## orthorhombic HfNiSi [Pnma, No. 62], r2SCAN-relaxed structure, b < a < c
r2SCAN + spin-orbit coupling results
G/A (ballistic) across (001): 0.0600 ×10¹⁵ S/m²
G/A (ballistic) across (100): 0.0532 ×10¹⁵ S/m²
G/A (ballistic) across (010): 0.0712 ×10¹⁵ S/m²
G/A (ballistic) across (110): 0.0692 ×10¹⁵ S/m²
G/A (ballistic) across (101): 0.0603 ×10¹⁵ S/m²
G/A (ballistic) across (011): 0.0695 ×10¹⁵ S/m²